First-principles data

DFT (r2SCAN) run on PtRhRu (I4mm, no. 107) finished: ε″ (interband, 3 eV) = 20, ε″ (interband, 5 eV) = 4.5
DFT (r2SCAN) run on HfN (P6_3/mmc, no. 194) finished: ε″ (interband, 3 eV) = 7.9, ε″ (interband, 5 eV) = 6.6
DFT (r2SCAN) run on Al2Cu4MnTi (P4/mmm, no. 123) finished: ε″ (interband, 3 eV) = 13, ε″ (interband, 5 eV) = 12
DFT (r2SCAN) run on AuAgY2 (P4/mmm, no. 123) finished: ε″ (interband, 3 eV) = 5.5, ε″ (interband, 5 eV) = 5.9
DFT (r2SCAN) run on RhSr3C4 (C2/m, no. 12) finished: ε″ (interband, 3 eV) = 8.2, ε″ (interband, 5 eV) = 3.7
DFT (r2SCAN) run on SnLi2 (Cmcm, no. 63) finished: ε″ (interband, 3 eV) = 17, ε″ (interband, 5 eV) = 4.2
DFT (r2SCAN) run on Pd5LaCaAs2 (P4/mmm, no. 123) finished: ε″ (interband, 3 eV) = 8.9, ε″ (interband, 5 eV) = 6.6
DFT (r2SCAN) run on Ga5Ir4Ni (P4/mmm, no. 123) finished: ε″ (interband, 3 eV) = 13, ε″ (interband, 5 eV) = 7.6